Simulation summary

reaction Ir(EtCp)(CO)* → Ir(CO)* + (EtCp)* on Ir(111); harmonic transition-state theory on RPBE//rev-vdW-DF2; base-10 logarithm of the forward reaction rate constant in s⁻¹ at 200 °C 0.0; base-10 logarithm of the forward reaction rate constant in s⁻¹ at 300 °C 2.1; base-10 logarithm of the forward reaction rate constant in s⁻¹ at 400 °C 3.5; 300 °C reverse rate constant per site at unit coverages, log10(k/s⁻¹) 8.4
dissociation of adsorbed CHOH into HCO* and H* on Si-terminated NiSi2(111); harmonic transition-state theory on optB88-vdW//rev-vdW-DF2 (remark: the same calculation in rev-vdW-DF2 missed its lab check on barriers); base-10 logarithm of the forward reaction rate constant in s⁻¹ at 200 °C 10.4; base-10 logarithm of the forward reaction rate constant in s⁻¹ at 300 °C 10.9; base-10 logarithm of the forward reaction rate constant in s⁻¹ at 400 °C 11.2; 300 °C reverse rate constant per site at unit coverages, log10(k/s⁻¹) 5.5
adsorbed TaHCl4 + adsorbed H → adsorbed TaCl4 + adsorbed H2 on Al-terminated Al3Ta(110); harmonic transition-state theory on optB88-vdW//rev-vdW-DF2 (remark: the same calculation in rev-vdW-DF2 missed its lab check on barriers; a lower minimum lies just before the saddle); log10 of the forward rate constant in s⁻¹ at 200 °C, per site at unit coverages 2.8; log10 of the forward rate constant in s⁻¹ at 300 °C, per site at unit coverages 4.7; log10 of the forward rate constant in s⁻¹ at 400 °C, per site at unit coverages 6.1
the reaction CoCp(CO)2* → CoCp(CO)* + CO* on Si-terminated CoSi2(111); harmonic transition-state theory on r²SCAN+rVV10//rev-vdW-DF2 (remark: the same calculation in rev-vdW-DF2 missed its lab check on barriers); base-10 logarithm of the forward reaction rate constant in s⁻¹ at 200 °C 3.1; base-10 logarithm of the forward reaction rate constant in s⁻¹ at 300 °C 4.8; base-10 logarithm of the forward reaction rate constant in s⁻¹ at 400 °C 6.0; 300 °C reverse rate constant per site at unit coverages, log10(k/s⁻¹) -5.0; log10 of the reactive sticking probability at 300 °C -0.2